Q: What does r2SCAN on HSE06 geometries give for a substitutional beryllium impurity at the aluminum site complexed with a substitutional sulfur impurity at the nitrogen site in wurtzite aluminum nitride (charge +1, spin 1/2, about Cs symmetry, nucleus: Al with 4 N at 1.89 to 1.90 Å, 2.85 Å from the atom with the most spin)?
A: The quadrupole coupling eQVzz/h of ²⁷Al is 1.37 MHz and the net spin on the atom (in its Voronoi cell) is -0.003 electrons.

Task: estimate the hybrid DFT (HSE06) result for a substitutional tantalum impurity at the gallium site in zinc-blende gallium arsenide (charge +1, spin 1/2, about D2d symmetry, nucleus: Ga with 4 As at 2.45 Å, 8.02 Å from the atom with the most spin, mean of 8 alike) (remark: the isotropic part lacks core polarization).
Answer: principal ⁶⁹Ga hyperfine value (smallest in size) 3.95 MHz, principal ⁶⁹Ga hyperfine value (middle in size) 4.00 MHz and principal ⁶⁹Ga hyperfine value (largest in size) 4.61 MHz

Q: What does dielectric-dependent range-separated hybrid r2SCAN give for free-standing single layer of 1T-SnSe$_{2}$ with one adsorbed platinum atom (remark: the adatom has sunk in, nearly as a split interstitial; such values missed their lab check)?
A: The transition level above valence band (+2/+1) is 0.56 eV, the transition level below conduction band (+2/+1) is 1.80 eV, the transition level relative to the vacuum level (+2/+1) is -6.48 eV, the transition level above valence band (+1/0) is 1.02 eV, the transition level below conduction band (+1/0) is 1.34 eV and the transition level relative to the vacuum level (+1/0) is -6.03 eV.

Task: estimate the optB86b-vdW on r2SCAN geometries result for vacancy-mediated ruthenium diffusion in trigonal Ni$_{2}$Al$_{3}$ (space group P-3m1, trigonal) (Ni-site substitutional–vacancy pair, vacancy also on the Ni site) (remark: not checked against measurements; the whole cell distorts, so it may depend on the cell's size; activation energies built on it missed their lab check).
Answer: migration barrier (within the (001) plane) 2.55 eV, upper bound on the migration barrier (in all three dimensions) 2.63 eV and top of the highest hop in which the guest moves (above the lowest guest-vacancy pair) 2.55 eV

Q: What does r2SCAN+rVV10 on r2SCAN geometries give for an extra Ga atom in amorphous WO3 (Fermi level at mid-gap) (remark: not checked against measurements; a learned potential made the glass)?
A: The most stable charge state is 3 e.

Q: What does LDA on r2SCAN+rVV10 geometries give for an MFM capacitor at V = 0 (film: Pca21 Hf$_{0.5}$Zr$_{0.5}$O$_{2}$ (001), both electrodes: W (110)) (8 cation planes, ordered alloy, bcc W strained to fit the film, single-domain abrupt model, P vs cubic fluorite, top-interface electrode layer of Ta instead of W, P↓ away from the top) (remark: not checked against measurements)?
A: The shift of the top interface's electron barrier from the unmodified interface's is -0.15 eV.

Q: What does r2SCAN+rVV10 give for the band of the Si-O stretch of O bonded to Mo and Si (mixed with the Mo-O stretch of O bonded to Mo and Si; one mode per cell) at the reacting site after the step O-MoCl4* + NH3 → O-MoCl3(NH2)* + HCl (earlier: MoCl5 binds at O-H and loses Cl as HCl) on α-cristobalite SiO$_{2}$(101) surface with 4.9 single silanol groups per nm² (slab model with a cell area of 1.6 nm²) (remark: the product may have lower forms)?
A: The mean length of the stretching bonds is 1.662 Å, the Cartesian force constant between the bond's two atoms (along the bond) is 16.5 eV/Å² and the share of the named motion in the band is 52 %.

Task: estimate the r2SCAN+rVV10 result for the reaction H2S(g) → SH* + H* (dissociative adsorption; SH goes to the In atom and H to the As atom) at a threefold atom at the trench's edge and the dimer atom that it bears (bare In and bare As) on clean β2(2×4)-reconstructed InAs(001) (2.96 nm² simulation cell).
Answer: length of the new S-In bond in the product 2.44 Å and length of the new H-As bond in the product 1.51 Å

Q: What does DFT (r2SCAN) give for Zr on Si's site at the 90° Shockley partial in cubic silicon (space group Fd-3m, cubic) (Burgers vector 1/6⟨112⟩, line along ⟨110⟩, glide plane (111), core structure: glide set, with the single-period reconstruction, one defect per 15.4 Å of line) (remark: this method missed its lab check)?
A: The binding energy to the dislocation (positive if they attract, Fermi level 0.08 eV above the valence band) is 1.99 eV and the binding energy to the dislocation (positive if they attract, Fermi level 0.59 eV above the valence band) is 1.99 eV.

Q: What does hybrid DFT (HSE06) give for ZnO (wurtzite), Mn content 16.7% of cation sites (fully relaxed Zn$_{40}$Mn$_{8}$O$_{48}$ supercell, one special quasi-random structure) (remark: this method missed its lab check)?
A: The computed band gap (counting any defect levels) is 1.37 eV.

Q: What does LAK on r2SCAN geometries give for a Ga atom (bonded to 4 O; 3.87 Å from the defect) at interstitial H (charge -1; as H on metal; nearest metals Ga at 1.6 Å, Zn at 2.1 Å, In at 2.8 Å, Zn at 3.0 Å and Zn at 3.2 Å) in amorphous In-Ga-Zn oxide (In:Ga:Zn = 1:2:1) (remark: such values missed their lab check; a learned potential made the glass; usually not the lowest form at this charge)?
A: The quadrupole coupling C_Q of ⁷¹Ga is 20.2 MHz.

Task: estimate the rev-vdW-DF2//r2SCAN+rVV10 result for the removal of one surface atom as H2O(g) on tetragonal SrTiO$_{3}$(001), SrO-ended, hydroxylated and restructured, bearing OH bridged between two Sr as well as lattice OH, with 3.3 HF nm⁻² adsorbed (in-plane supercell area: 1.21 nm2) (remark: not checked against measurements; an upper bound).
Answer: removal energy (at the easiest site found, with any ligands taken from the surface) 1.01 eV

Task: estimate the DFT (r2SCAN) result for an As dangling bond backed by one As atom, one Ga atom and one In atom near the Al$_{2}$O$_{3}$ interface with the As-terminated (001) face of In$_{0.5}$Ga$_{0.5}$As (1.3 Å into the In0.5Ga0.5As from interface 1, the upper As-terminated (001) face of In0.5Ga0.5As against Al2O3, total charge 0, reaction: among the atoms of As-H + HCl, a step that breaks As-H and As-H and forms H-H) (remark: one path at one site in one model; a more direct path may be much lower; not checked against measurements).
Answer: forward barrier 1.83 eV and reverse barrier 1.05 eV

Task: estimate the r2SCAN molecular dynamics result for a recoiling Ga atom in cubic gallium antimonide (space group F-43m, cubic) ([-1 0.15 0.55] recoil in a 144-atom cell at 0 K, 4-fold Sb coordination, launched 46° from the vector to a bonded neighbour, initial line of flight passing 1.2 Å from the Sb atom 4.9 Å ahead).
Answer: greatest kinetic energy of any other atom (after a recoil of 20.6 eV) 8.1 eV, greatest kinetic energy of any other atom (after a recoil of 22.6 eV) 9.6 eV, greatest kinetic energy of any other atom (after a recoil of 24.8 eV) 11.4 eV, greatest kinetic energy of any other atom (after a recoil of 27.1 eV) 13.2 eV and greatest kinetic energy of any other atom (after a recoil of 29.7 eV) 15.3 eV

Q: What does PBEsol (partly with r2SCAN force constants) + T-matrix and Boltzmann transport give for a substitutional tungsten impurity at the gallium site in hexagonal gallium nitride (defects with charge +1 and 2 unpaired electrons, no phonon scattering by free carriers, mean over crystal directions) (remark: the same calculation in r2SCAN missed its lab check on dopants that give free carriers; the defect's scattering is probably a little low; leaves out scattering by the defect's spin or reorientation; from a small supercell, whose images affect the defect strongly)?
A: The threshold defect concentration (lowering the lattice thermal conductivity at 300 K by 10%) is 2.9e+18 cm⁻³ and the threshold defect concentration (lowering the lattice thermal conductivity at 300 K by 50%) is 5.4e+19 cm⁻³.

Q: What does DFT (r2SCAN) give for V on Si's site at the perfect screw dislocation in cubic silicon carbide (space group F-43m, cubic) (Burgers vector 1/2⟨110⟩, line along ⟨110⟩, core structure: glide set, reconstructed with a double period, one defect per 12.3 Å of line) (remark: not checked against measurements)?
A: The transition level above the bulk valence band (+1/0, at the core) is 0.74 eV, the transition level above the bulk valence band (0/-1, at the core) is 1.64 eV and the transition level above the bulk valence band (+1/0, in the bulk) is 1.07 eV.